{"formula": "monoclinic As2Se3", "sg": "P21/c", "case": "Bi on Se's site, on the 4e site with 2 As neighbours at a mean 2.45 Å", "xc": "DFT-HSE06", "remark": "a charge may not be stable; a further charge may be stable; not checked against measurements", "highest stable charge [e]": 3}
{"formula": "MgZnO₂", "sg": "Pmc2₁", "case": "Ce atom occupying a Mg lattice site, ordered phase of the alloy", "xc": "DD-RSH-CAM", "remark": "a further charge may be stable; not checked against measurements", "highest stable charge [e]": 2, "lowest stable charge [e]": 0.00}